First-principles data

| compound | space group | case | functional | remark | result |
|---|---|---|---|---|---|
| CaMgCu(101̄0) slab | P6̄2m | 6.5 Å film | r2SCAN | - | theoretical Eg 0.00 eV |
| Y₂RhSn(100) slab | P2₁/m | 17.4 Å film | r2SCAN | - | electronic density of states near the Fermi level (within about 0.2 eV) 0.631 states/eV per atom |
| Ca₄NiO₆ | R3̄c | Co(Ni), 1 in 4 | HSE06 | doubtful: it includes the strain energy of another functional's geometry | substitution energy E_sub -0.43 eV |
| Ca₂Ru₃O₈ | C2/m | - | r2SCAN | - | unit-cell parameter a 11.47 angstrom; lattice parameter b 5.682 angstrom; c 5.294 angstrom; density 5.282 g/cm^3; mean nearest-neighbour distance 2.026 angstrom; conventional-cell β 111.2 deg |
| MnCu3Al6 | P3m1 | - | PBEsol | - | electronic density of states near the Fermi level (within about 0.4 eV) 0.360 states/eV per atom; spin polarization ratio near the Fermi energy -36.01 %; maximum local spin moment 1.585 Bohr magnetons |
| In2BNP2 | P3m1 | - | PBEsol | - | unit-cell parameter a 3.598 angstrom; c 9.201 angstrom |
| V₄Rh | C2/m | - | r2SCAN | - | heat of formation -0.25 eV per atom |
| Hf2Ru6B | Fm-3m | C substituting for B, 1 in 4 | vdW-DF2 | - | substitution energy E_sub 0.41 eV |
| Cd₄HgS₂Se₃(112̄0) slab | R3m | 4.2 Å film | r2SCAN | - | surface energy 0.29 J/m^2 |
| ScAg8 | I4/mmm | (110) surface, 12.2 Å film | HISS | - | electronic density of states near the Fermi level (within about 0.2 eV) 0.345 states/eV per atom |
| LaPt2Ge | Cmcm | (100) surface, 10.2 Å film | PBEsol | - | electronic density of states near the Fermi level (within about 0.2 eV) 0.554 states/eV per atom |
| CaScAu₄Al₂ | R3̄m | neutral Va(Au) (10-fold site), 32-atom cell | PBEsol | - | electronic density of states near the Fermi level (within about 0.4 eV) 0.410 states/eV per atom |
| RaPdO₂ | Cmcm | Se(O), 1 in 16 | PBEsol | - | substitution energy E_sub 1.76 eV |
| Pd₂AgSn | P4/mmm | Au(Pd), 1 in 16 | LDA | - | electronic density of states near the Fermi level (within about 0.4 eV) 0.467 states/eV per atom |
| FeSbSe(010) slab | P2₁/c | 6.0 Å film | HSE06 | - | theoretical minimum direct band gap 1.204 eV |
| Cu₂HgSnSSe₃ | Cm | Ga(Sn), 1 in 4 | LDA | - | theoretical energy gap between occupied and unoccupied states 0.000 eV |